Q: What does r²SCAN give for a neutral Ni monovacancy in PdNiCuIn2 (P3m1) (supercell of 30 atoms)?
A: The DOS near EF (about ±0.4 eV) is 0.467 states/eV per atom.

Q: What does vdW-DF2 give for a Ga-for-Ge substitution in RuNiGe4 (I4/mcm) (Ga doping level: 12.5%)?
A: The DOS near EF (about ±0.4 eV) is 0.533 states/eV per atom.

Q: What does TM give for Ti5Al2CN2 (R-3m)?
A: The DOS near EF (about ±0.4 eV) is 0.442 states/eV per atom.

Task: estimate the GGA-PBEsol result for MgNi3 (P-4m2).
Answer: DOS near EF (about ±0.4 eV) 1.165 states/eV per atom

Task: estimate the HSE result for a neutral O monovacancy (site 2 of 4) in TiRu3O8 (P2/m) (supercell of 48 atoms).
Answer: DOS near EF (about ±0.4 eV) 0.242 states/eV per atom

Task: estimate the r²SCAN result for Sb substituting for Ta (4-fold site) in Ta5Si3 (Fmmm) (1 in 20).
Answer: DOS near EF (about ±0.4 eV) 0.375 states/eV per atom

Task: estimate the HSE result for Mn substituting for Cr in Nb6MoCr (I4/mmm) (1 in 4).
Answer: DOS near EF (about ±0.4 eV) 0.847 states/eV per atom

Task: estimate the HSEsol result for a Ba-for-La substitution in LaY2AlC (P2/m) (1-in-6 replacement).
Answer: DOS near EF (about ±0.4 eV) 0.416 states/eV per atom